DFT results

* ScCsMo2O8 [P-3m1]: HSE06 formation energy -2.50 eV atom⁻¹
* Mo2VCr2N5 [R3m]: MACE-MPA-0 (machine-learned potential) (remark: doubtful: it relaxed to a cell whose proportions differ from the given one's by over 8%) formation energy -0.44 eV atom⁻¹
* C3H9ISn [P21/m]: SG4 (remark: doubtful: it includes the strain energy of another functional's geometry) formation energy -0.15 eV atom⁻¹
* Li2AgTaSe2S2 [Fmm2]: PBEsol formation energy -0.82 eV atom⁻¹
* In3As2Sb [P-3m1]: AM05 (remark: doubtful: it includes the strain energy of another functional's geometry) formation energy -0.05 eV atom⁻¹
* Sc3Zn [Pm-3m]: optPBE-vdW formation energy -0.12 eV atom⁻¹
* ScRu2Sb2 [I4/mmm]: OFR2 formation energy -0.19 eV atom⁻¹
* Ca2IrO4 [I4/mmm]: LAK (remark: doubtful: it includes the strain energy of another functional's geometry) formation energy -2.17 eV atom⁻¹
* PtNi2CuAl4 [P4mm]: MACE-MPA-0 (machine-learned potential) formation energy -0.62 eV atom⁻¹
* Nb15Sn [Pm-3m]: r2SCAN formation energy -0.04 eV atom⁻¹
* MgAg2GeSe4 [Ama2]: PBEsol (remark: doubtful: it relaxed to a cell whose proportions differ from the given one's by over 8%) formation energy -0.32 eV atom⁻¹
* SmAsO4 [I41/a]: r2SCAN formation energy -2.44 eV atom⁻¹
* ordered SnSe0.8Te0.2 [Immm]: r2SCAN formation energy -0.37 eV atom⁻¹
* PbCd2ZnSe4 [Cm]: PET-OMat-S (machine-learned potential) formation energy -0.55 eV atom⁻¹
* KBaMo6Te6 [P-6]: LDA (remark: doubtful: it includes the strain energy of another functional's geometry) formation energy -0.55 eV atom⁻¹
* BaSr2Ag3O6 [C2/m]: MACE-MPA-0 (machine-learned potential) formation energy -1.57 eV atom⁻¹